Simulation summary

With GGA-PBEsol, we obtain for MnCo (space group Pmma) a DOS near E<sub>F</sub> (about ±0.2 eV) of 0.971 states/eV per atom and a Fermi-surface average of v<sub>F</sub> of 2.807 10⁵ m/s.
With GGA-PBEsol, we obtain for TiNH (space group F-43m) an atomic volume of 8.3 Å³/atom.